ordered Ge0.5Si0.5O2 (space group #7), (010)-oriented surface, film thickness 7.1 Å; PBEsol; mean nearest-neighbour (NN) spacing: 1.628 Å; film thickness (nucleus to nucleus): 6.306 Å; smallest interatomic separation: 1.621 Å
SrSi2 (space group P-3m1), (11-20) surface, 5.9 Å film; vdW-DF-cx (remark: doubtful: it includes the strain energy of another functional's geometry); surface energy per unit area: 0.89 J m-2
Ga5As4Sb (space group R3m), (11-20) surface, 4.1 Å film; r²SCAN; electron affinity: 3.68 eV
C7GeSi8 (space group #6), In_Si (site 1 of 8), sublattice concentration 1/16; PET-OMAD-S (machine-learned potential); substitution energy: 1.98 eV
α-ThSi2-type LaSi2 (space group I41/amd), Sr substituting for La, 1 in 10; PBE (remark: doubtful: it includes the strain energy of another functional's geometry); substitution energy: 0.93 eV
ordered Hf0.5Ti0.5Si (space group #11), (010)-oriented surface, film thickness 3.7 Å; PET-MAD-S 1.6 (machine-learned potential); surface energy per unit area: 1.96 J m-2
Ag2CoSn (space group #129), (100)-oriented surface, film thickness 8.2 Å; optB88-vdW; workfunction: 4.68 eV
ordered Ta0.5Nb0.5N (space group #44), (100)-oriented surface, film thickness 8.8 Å; WC; near-Fermi-level density of states (DOS, window half-width ≈ 0.2 eV): 0.528 states/eV per atom
Ge2Si (space group #2), neutral Vac_Ge (site 2 of 4), 24-atom simulation cell; PBE; calculated highest occupied to lowest unoccupied eigenvalue gap: 0.000 eV
rock salt tin monosulfide, Cu_Sn, sublattice concentration 1/16; PBEsol; cell parameter a: 5.679 Å; average of the 6 shortest interatomic distances from the doping site: 2.667 Å; relative variation of the volume per atom: -3.265 %
Zr2BC (space group R-3m), Nb substituting for Zr, 1 in 14; PBE; cell parameter a: 3.352 Å; unit cell dimension c: 16.77 Å; average of the 6 shortest interatomic distances from the doping site: 2.331 Å; relative variation of the volume per atom: -1.359 %
WSSe (space group Cm), sheet, 2 layers; PBE+D3(BJ) (remark: doubtful); ionization energy: 5.09 eV
ZrNb2CN2 (space group C2/m); MS2; near-Fermi-level density of states (DOS, window half-width ≈ 0.4 eV): 0.364 states/eV per atom
PtS2Se2Sn (space group #12), two-dimensional structure, N = 2 layers; LDA; ionization energy: 5.51 eV
ordered PbS0.8Se0.2 (space group #139); HSE06; calculated bandgap: 0.58 eV
Al2O6SiZn (space group #164), neutral Si_Zn, 40-atom simulation cell; PBE+D3; calculated width of the largest electronic gap close to E_F: 2.463 eV; calculated highest occupied to lowest unoccupied eigenvalue gap: 0.000 eV